First-principles data

[DFT-r2SCAN] PaO(PO4) [C2/c]: me*[001] = 13 m0
[DFT-r2SCAN] La2Rh3IrGa4 [P-4m2]: bandwidth of hyperbolic dispersion = 0.00 eV, absorptive part ε2 of the interband dielectric function averaged from 800 to 2500 nm = 26
[r²SCAN+rVV10] C₁₅H₁₂ClN₅O [P2₁]: E_f = -0.01 eV atom⁻¹
[r²SCAN+rVV10] Tl₂CdGeTe₄ [I4̄2m]: CBM effective mass = 0.24 m0
[DFT-r2SCAN] Rh4Zn2SnGe [P4/mmm]: ρλ figure of merit along the worst transport axis = 17.4 ×10⁻¹⁶ Ω m²
[DFT-r2SCAN] ScRh6Ga5 [Cmmm]: average net Bader charge per Sc atom = 1.57 e, average net Bader charge per Rh atom = -0.75 e, average net Bader charge per Ga atom = 0.58 e
[DFT-r2SCAN] ThVO₄Br [C2/m]: electron DOS mass mde = 7.2 m0, effective density of states in the conduction band at 300 K = 4.9e+20 cm^-3, spacing of the two lowest CBs = 0.01 eV, mh = 1.1 m0, effective hole mass for density of states calculations = 8.7 m0, effective DOS Nv (T = 300 K) = 6.4e+20 cm^-3
[DFT-r2SCAN] U₆Ni [I4/mcm]: Drude plasma energy ħΩ_p = 2.47 eV, square root of the mean-square Fermi velocity = 1.60 ×10⁵ m/s, ρλ = 14.8 ×10⁻¹⁶ Ω m², ωp,min = 2.06 eV, ωp,max = 3.13 eV, ρλ product along the best axis = 10.4 ×10⁻¹⁶ Ω m²
[DFT-r2SCAN] Hf₄ZnC₂P [P6̄m2]: density of states at the Fermi level = 0.44 per eV per atom
[DFT-r2SCAN] orthorhombic lead difluoride: CBM effective mass = 0.89 m0
[DFT-r2SCAN] CaCuSi₂ [P2₁/m]: Drude plasma energy ħΩ_p = 3.64 eV, square root of the mean-square Fermi velocity = 6.99 ×10⁵ m/s, ρλ = 27.7 ×10⁻¹⁶ Ω m², ωp,min = 1.62 eV, ωp,max = 5.14 eV, ρλ product along the best axis = 14.3 ×10⁻¹⁶ Ω m²
[DFT-r2SCAN] Lu₆Si₄O₁₇ [P2/c]: G-modulus = 63.3 GPa, Young's modulus of elasticity = 164 GPa, Poisson's ratio (μ) = 0.29, density = 6.94 g/cm^3, bulk modulus under hydrostatic loading = 130 GPa, Ranganathan–Ostoja-Starzewski anisotropy index = 0.67
[r²SCAN+U] Sr₃MnSb₂O₉ [P3̄m1]: orbital-resolved DOS at EF for Sr 4d (eV⁻¹ per Sr atom) = 0.00, orbital-resolved DOS at EF for Mn 3d (eV⁻¹ per Mn atom) = 0.12, orbital-resolved DOS at EF for Sb 5s (eV⁻¹ per Sb atom) = 0.005, orbital-resolved DOS at EF for Sb 5p (eV⁻¹ per Sb atom) = 0.003, orbital-resolved DOS at EF for O 2p (eV⁻¹ per O atom) = 0.009
[DFT-r2SCAN] NbNiRhPt [I-4m2]: G-modulus = 108 GPa, Young's modulus of elasticity = 284 GPa, Poisson's ratio (μ) = 0.32, density = 13.1 g/cm^3, bulk modulus under hydrostatic loading = 257 GPa, Ranganathan–Ostoja-Starzewski anisotropy index = 0.68
[DFT-r2SCAN] SrY₇ [Fm3̄m]: E_f = 0.15 eV atom⁻¹
[DFT-r2SCAN] NbNi₂B₂ [I4/mmm]: optical absorption per unit volume of a small spherical particle in water between 400 and 700 nm = 17 μm²/μm³, optical absorption per unit volume of a small spherical particle in water between 700 and 1350 nm = 5.3 μm²/μm³
[r²SCAN+rVV10] C₉H₆FNO₂ [P2₁/c]: electron DOS mass mde = 10 m0, effective density of states in the conduction band at 300 K = 8.1e+20 cm^-3, spacing of the two lowest CBs = 0.00 eV, mh = 2.6 m0, effective hole mass for density of states calculations = 7.2 m0, effective DOS Nv (T = 300 K) = 4.8e+20 cm^-3
[r²SCAN+rVV10] Rb₃K₂NaBr₆ [C2/m]: number of electrons in occupied 4p states per Rb atom = 6.0, occupied Rb 4p band center relative to the valence band maximum = -8.81 eV, number of electrons in occupied 3p states per K atom = 6.0, occupied K 3p band center relative to the valence band maximum = -11.37 eV, number of electrons in occupied 4p states per Br atom = 5.8, occupied Br 4p band center relative to the valence band maximum = -0.50 eV
[DFT-r2SCAN] ordered Ba₀.₅Ca₀.₅GaSi [P6₃/mmc]: real part of the dielectric function at 633 nm = 14, absorptive part ε2 of the complex permittivity for 633 nm light = 9.5
[DFT-r2SCAN] TiV₄Cr [P2₁/m]: average net Bader charge per Ti atom = 0.89 e, average net Bader charge per V atom = -0.05 e, average net Bader charge per Cr atom = -0.70 e
[r²SCAN+rVV10] ordered Sr₀.₅Ca₀.₅PbBr₄ [P2/m]: CBM effective mass = 0.64 m0
[DFT-r2SCAN] CuInHfS₃ [Cmcm]: G-modulus = 25.3 GPa, Young's modulus of elasticity = 63.5 GPa, Poisson's ratio (μ) = 0.26, density = 5.98 g/cm^3, bulk modulus under hydrostatic loading = 39.7 GPa, Ranganathan–Ostoja-Starzewski anisotropy index = 2.5
[r²SCAN+U] LiZnFeF₆ [P321]: average net Bader charge per Li atom = 0.92 e, average net Bader charge per Zn atom = 1.55 e, average net Bader charge per Fe atom = 2.15 e, average net Bader charge per F atom = -0.77 e
[DFT-r2SCAN] TiNbC2 [P4/mmm]: optical absorption per unit volume of a small spherical particle in water between 400 and 700 nm = 9.7 μm²/μm³, optical absorption per unit volume of a small spherical particle in water between 700 and 1350 nm = 11 μm²/μm³
[DFT-r2SCAN] NbCrRuZn [F4̄3m]: number of electrons in occupied 4d states per Nb atom = 4.4, mean energy of the filled niobium 4d states measured from the Fermi level = -2.93 eV, number of electrons in occupied 3d states per Cr atom = 5.0, mean energy of the filled chromium 3d states measured from the Fermi level = -2.59 eV, number of electrons in occupied 4d states per Ru atom = 7.5, mean energy of the filled ruthenium 4d states measured from the Fermi level = -2.82 eV
[r²SCAN+rVV10] Cs3NbTe2S2 [Fmm2]: 11 component of the elastic stiffness tensor in Voigt notation = 19.1 GPa, 12 component of the elastic stiffness tensor in Voigt notation = 15.8 GPa, 13 component of the elastic stiffness tensor in Voigt notation = 9.8 GPa, 22 component of the elastic stiffness tensor in Voigt notation = 24.9 GPa, 23 component of the elastic stiffness tensor in Voigt notation = 4.0 GPa, 33 component of the elastic stiffness tensor in Voigt notation = 26.6 GPa
[DFT-r2SCAN] LaSc₅In₄ [P4/mmm]: G-modulus = 28.4 GPa, Young's modulus of elasticity = 73.5 GPa, Poisson's ratio (μ) = 0.29, density = 5.73 g/cm^3, bulk modulus under hydrostatic loading = 58.9 GPa, Ranganathan–Ostoja-Starzewski anisotropy index = 4.6
[DFT-r2SCAN] FeRuIr₄ [Cmc2₁]: mean atoms-in-molecules (AIM) basin volume for Fe = 9.6 Å³, mean atoms-in-molecules (AIM) basin volume for Ru = 13.4 Å³, mean atoms-in-molecules (AIM) basin volume for Ir = 15.0 Å³
[r²SCAN+rVV10] C₂₆H₂₆Br₂O₂P₂ [P1̄]: average net Bader charge per C atom = -0.19 e, average net Bader charge per H atom = 0.12 e, average net Bader charge per P atom = 3.13 e, average net Bader charge per O atom = -1.45 e, average net Bader charge per Br atom = -0.72 e
[DFT-r2SCAN] Na₃TmY₂S₆ [C2/m] (remark: 4f levels left out): ΔE_hull = 0.0 meV per atom, density = 3.76 g/cm^3
[DFT-r2SCAN] Hf₂NbC₃ [P3̄m1]: optical absorption per unit volume of a small spherical particle in water between 400 and 700 nm = 12 μm²/μm³, optical absorption per unit volume of a small spherical particle in water between 700 and 1350 nm = 11 μm²/μm³
[DFT-r2SCAN] TaCo [P6₃/mmc]: smallest cobalt–cobalt separation d_min = 2.33 Å, nearest-neighbour bond length d(Ta–Co) = 2.47 Å